Computed values

When C at a vacancy of Pd near Pd on Al's site in trigonal Pd₂Al₃ intermetallic (P3̄m1, trigonal) (single substitution at one Al site, Wyckoff 2d) is calculated with r2SCAN meta-GGA (remark: not checked against measurements; a lower pair with a displaced host atom isn't counted), the relative formation energy of C (most stable site = 0) under extreme Pd-rich conditions, at which a native defect forms at no energy cost is 1.01 eV, the relative formation energy of C (most stable site = 0) under extreme Al-rich conditions, at which a native defect forms at no energy cost is 2.67 eV and the formation energy relative to the most stable C site, at the midpoint of the chemical potential range is 1.79 eV.

When the Cᵢ–V_Cu complex in tetragonal CuAl₂ (copper dialuminide) (I4/mcm, tetragonal) is calculated with r2SCAN meta-GGA (remark: not checked against measurements), the relative formation energy of C (most stable site = 0) under extreme Cu-rich conditions, at which a native defect forms at no energy cost is 0.93 eV, the relative formation energy of C (most stable site = 0) under extreme Al-rich conditions, at which a native defect forms at no energy cost is 0.04 eV and the formation energy relative to the most stable C site, at the midpoint of the chemical potential range is 0.49 eV.

We ran DFT (PBEsol) on the Cᵢ–V_Y complex in orthorhombic YSi (yttrium monosilicide) (Cmcm, orthorhombic) (in a hole beside the vacant site) (remark: not checked against measurements; probably only metastable against splitting into two defects) and found that its relative formation energy of C (most stable site = 0) under extreme Y-rich conditions, at which a native defect forms at no energy cost is 6.00 eV, its relative formation energy of C (most stable site = 0) under extreme Si-rich conditions, at which a native defect forms at no energy cost is 1.43 eV and its formation energy relative to the most stable C site, at the midpoint of the chemical potential range is 3.22 eV.